Q: What does r2SCAN give for HfMnC (P-62m)?
A: The density of states within about 0.2 eV of the Fermi energy is 0.436 states/eV per atom.

Q: What does optB88-vdW give for diarsenic pentaselenide (C2/m, #12) (fixed As2Te5 cell)?
A: The density of states within about 0.2 eV of the Fermi energy is 0.368 states/eV per atom.

Q: What does OFR2 give for MgRuIn (Amm2)?
A: The density of states within about 0.2 eV of the Fermi energy is 0.412 states/eV per atom.

Q: What does r2SCAN give for BaPd2Ga (Pmmn, #59)?
A: The density of states within about 0.2 eV of the Fermi energy is 0.343 states/eV per atom.

Task: estimate the LDA (VWN) result for PdNi2 (P-3m1, #164).
Answer: density of states within about 0.2 eV of the Fermi energy 1.731 states/eV per atom, average electron speed at the Fermi level 2.509 10⁵ m/s, near-EF spin polarization -75.99 % and maximum site-projected spin moment 0.725 Bohr magnetons

Task: estimate the optB88-vdW result for La4PdCuZn2 (P-6m2, #187).
Answer: density of states within about 0.2 eV of the Fermi energy 1.173 states/eV per atom

Q: What does WC give for NpAsTe (P4/nmm, #129)?
A: The density of states within about 0.2 eV of the Fermi energy is 2.514 states/eV per atom, the near-EF spin polarization is 92.06 % and the maximum site-projected spin moment is 3.419 Bohr magnetons.

Task: estimate the HSEsol result for HfTa (Pm-3m) (-2.25% biaxial strain in the (001) plane, other dimensions held).
Answer: density of states within about 0.2 eV of the Fermi energy 1.482 states/eV per atom, average electron speed at the Fermi level 5.147 10⁵ m/s, total energy per atom referenced to zero strain 17.46 meV/atom and mean in-plane normal stress in the tension-positive convention -7.759 GPa